lithium platinum oxide Li₂PtO₃ (space group Fddd, no. 70), temperature: 300; r²SCAN; highest principal lattice thermal conductivity (LTC) at 300 K from an r2SCAN phonon BTE calculation 4.44 W/m-K; Tr(κ_L)/3 of the isotopically pure material at 300 K (BTE, r2SCAN functional) 4.16 W/m-K; 4ph scattering rate Γ_4ph normalised by the total rate for heat-carrying modes at 300 K (BTE with r2SCAN force constants) 15.2 %; phonon mean free path at 50% cumulative lattice thermal conductivity at 300 K (BTE, r2SCAN) 44.9 nm; r2SCAN phonon thermal conductivity in the a direction at 300 K from Boltzmann transport theory 3.84 W/m-K; κ_L along b at 300 K (r2SCAN, phonon BTE) 4.44 W/m-K
tantalum tungsten rhenium sulfide TaW₂ReS₈ (space group Pmmn, no. 59), temperature: 300; r2SCAN+rVV10; highest principal lattice thermal conductivity (LTC) at 300 K from an r2SCAN phonon BTE calculation 110.32 W/m-K; Tr(κ_L)/3 of the isotopically pure material at 300 K (BTE, r2SCAN functional) 83.80 W/m-K; 4ph scattering rate Γ_4ph normalised by the total rate for heat-carrying modes at 300 K (BTE with r2SCAN force constants) 4.6 %; phonon mean free path at 50% cumulative lattice thermal conductivity at 300 K (BTE, r2SCAN) 252.3 nm; r2SCAN phonon thermal conductivity in the a direction at 300 K from Boltzmann transport theory 110.32 W/m-K; κ_L along b at 300 K (r2SCAN, phonon BTE) 3.52 W/m-K
LaSmO₂Te (space group I4mm, no. 107), temperature: 300; r²SCAN; highest principal lattice thermal conductivity (LTC) at 300 K from an r2SCAN phonon BTE calculation 8.76 W/m-K; Tr(κ_L)/3 of the isotopically pure material at 300 K (BTE, r2SCAN functional) 7.08 W/m-K; 4ph scattering rate Γ_4ph normalised by the total rate for heat-carrying modes at 300 K (BTE with r2SCAN force constants) 12.7 %; phonon mean free path at 50% cumulative lattice thermal conductivity at 300 K (BTE, r2SCAN) 17.1 nm; r2SCAN phonon thermal conductivity in the a direction at 300 K from Boltzmann transport theory 8.76 W/m-K; κ_L along b at 300 K (r2SCAN, phonon BTE) 8.76 W/m-K
cadmium gallium tin arsenide CdGa₂SnAs₄ (space group I4̄, no. 82), temperature: 300; r2SCAN+rVV10; highest principal lattice thermal conductivity (LTC) at 300 K from an r2SCAN phonon BTE calculation 12.36 W/m-K; Tr(κ_L)/3 of the isotopically pure material at 300 K (BTE, r2SCAN functional) 12.07 W/m-K; 4ph scattering rate Γ_4ph normalised by the total rate for heat-carrying modes at 300 K (BTE with r2SCAN force constants) 11.9 %; phonon mean free path at 50% cumulative lattice thermal conductivity at 300 K (BTE, r2SCAN) 279.2 nm; r2SCAN phonon thermal conductivity in the a direction at 300 K from Boltzmann transport theory 12.36 W/m-K; κ_L along b at 300 K (r2SCAN, phonon BTE) 12.36 W/m-K
LaSbSiO₆ (space group P312, no. 149), temperature: 300; r²SCAN; highest principal lattice thermal conductivity (LTC) at 300 K from an r2SCAN phonon BTE calculation 9.62 W/m-K; Tr(κ_L)/3 of the isotopically pure material at 300 K (BTE, r2SCAN functional) 8.97 W/m-K; 4ph scattering rate Γ_4ph normalised by the total rate for heat-carrying modes at 300 K (BTE with r2SCAN force constants) 4.2 %; phonon mean free path at 50% cumulative lattice thermal conductivity at 300 K (BTE, r2SCAN) 30.0 nm; r2SCAN phonon thermal conductivity in the a direction at 300 K from Boltzmann transport theory 9.62 W/m-K; κ_L along b at 300 K (r2SCAN, phonon BTE) 9.62 W/m-K
BeAl₂SiP₄ (space group I4̄, no. 82), temperature: 300; r²SCAN; highest principal lattice thermal conductivity (LTC) at 300 K from an r2SCAN phonon BTE calculation 86.73 W/m-K; Tr(κ_L)/3 of the isotopically pure material at 300 K (BTE, r2SCAN functional) 83.73 W/m-K; 4ph scattering rate Γ_4ph normalised by the total rate for heat-carrying modes at 300 K (BTE with r2SCAN force constants) 5.6 %; phonon mean free path at 50% cumulative lattice thermal conductivity at 300 K (BTE, r2SCAN) 370.3 nm; r2SCAN phonon thermal conductivity in the a direction at 300 K from Boltzmann transport theory 86.73 W/m-K; κ_L along b at 300 K (r2SCAN, phonon BTE) 86.73 W/m-K
sulvanite-type Cu3VTe4 (space group P-43m), temperature: 300; r²SCAN; highest principal lattice thermal conductivity (LTC) at 300 K from an r2SCAN phonon BTE calculation 6.44 W/m-K; Tr(κ_L)/3 of the isotopically pure material at 300 K (BTE, r2SCAN functional) 6.58 W/m-K; 4ph scattering rate Γ_4ph normalised by the total rate for heat-carrying modes at 300 K (BTE with r2SCAN force constants) 12.1 %; phonon mean free path at 50% cumulative lattice thermal conductivity at 300 K (BTE, r2SCAN) 101.0 nm; r2SCAN phonon thermal conductivity in the a direction at 300 K from Boltzmann transport theory 6.44 W/m-K; κ_L along b at 300 K (r2SCAN, phonon BTE) 6.44 W/m-K
cesium tin arsenide CsSn₃As₃ (space group Pnma, no. 62), temperature: 300; r²SCAN; highest principal lattice thermal conductivity (LTC) at 300 K from an r2SCAN phonon BTE calculation 3.26 W/m-K; Tr(κ_L)/3 of the isotopically pure material at 300 K (BTE, r2SCAN functional) 1.39 W/m-K; 4ph scattering rate Γ_4ph normalised by the total rate for heat-carrying modes at 300 K (BTE with r2SCAN force constants) 12.9 %; phonon mean free path at 50% cumulative lattice thermal conductivity at 300 K (BTE, r2SCAN) 14.3 nm; r2SCAN phonon thermal conductivity in the a direction at 300 K from Boltzmann transport theory 0.60 W/m-K; κ_L along b at 300 K (r2SCAN, phonon BTE) 3.26 W/m-K